Calculated properties

Within r²SCAN with half a core hole, an O atom (neighbours Ga at 1.92 Å (which has 6 O), In at 2.13 Å (6 O), In at 2.20 Å (6 O), In at 2.23 Å (5 O)) in amorphous ternary oxide containing indium and gallium in a mole ratio of 3 to 1 (defect-free, melt-quenched sample 6, broadened by 1 eV, energy scale aligned to the experimental peak of ZnO) (remark: such values missed their lab check; a learned potential made the glass) is found to have a X-ray absorption onset E_onset at the O K edge (0.25 Mb criterion) of 531.75 eV, an intensity-weighted mean energy of the O K-edge absorption (528–548 eV) of 539.31 eV, an oxygen K-edge absorption peak energy (1st of 4 peaks) of 533.3 eV, an energy position of oxygen K-edge XANES peak 2 of 4 of 535.2 eV, an energy of the 3rd of 4 absorption maxima at the oxygen K edge of 537.4 eV and an O K-edge NEXAFS peak position (4th of 4) of 540.9 eV.
Within DFT-r2SCAN, near-interface O vacancy in SiO₂/GaN(11̄00) (0.7 Å deep in the a-SiO₂ layer measured from interface 1, bonded to 1 Ga and 1 Si) (remark: one site in one model; the same calculation in HSE06 missed its lab check) is found to have a U_eff = E(q+1) + E(q−1) − 2E(q) at q = +1 of 0.91 eV.